Compound & Symmetry & System & Method & Remark & Result \\
\hline
HfYNO2 & I2_12_12_1, #24 & - & TASK & - & hole eff. mass (directional harmonic avg.) 0.999 m_e \\
Sr2BaS3 & C2/c, #15 & - & TASK & - & hole eff. mass (directional harmonic avg.) 0.669 m_e \\
Al3Ga3S6TeSe2 & Cm & +2% biaxial strain in the (001) plane & BLYP+D3(BJ) & - & hole eff. mass (directional harmonic avg.) 0.866 m_e \\
CTe14 & R-3m & - & r²SCAN+rVV10+SOC & - & hole eff. mass (directional harmonic avg.) 0.475 m_e \\
Nb2Ta2SrO11 & Cm, #8 & - & PBEsol & doubtful & hole eff. mass (directional harmonic avg.) 3.583 m_e \\
RbCrS2O8 & P-3 & on the lattice of KCrS2O8 & r2SCAN & doubtful & hole eff. mass (directional harmonic avg.) 7.436 m_e \\
AgLiB2S4 & I-4, #82 & +3.38% shear strain between [110] and [001] & r2SCAN & doubtful & hole eff. mass (directional harmonic avg.) 1.086 m_e \\
MoRb4S4 & P-43m, #215 & +3.6% shear strain between [110] and [001] & r2SCAN & - & hole eff. mass (directional harmonic avg.) 2.352 m_e; maximum local spin moment 1.475 μB; strain energy 0.939 meV atom⁻¹; shear stress τ 0.247 GPa \\
C4O2Se4 & P2_1/c, #14 & -0.75% biaxial strain in the (010) plane & rVV10 & doubtful & hole eff. mass (directional harmonic avg.) 2.440 m_e \\
Sn2H2Cl4 & P21/c & at 1 GPa & GLLB-SC & - & hole eff. mass (directional harmonic avg.) 1.646 m_e \\
InRuCaBaO6 & F-43m, #216 & - & SCAN & not the ground state; doubtful & hole eff. mass (directional harmonic avg.) 1.912 m_e \\
MgCdZn4O6 & Cm & - & PBEsol & - & hole eff. mass (directional harmonic avg.) 0.488 m_e \\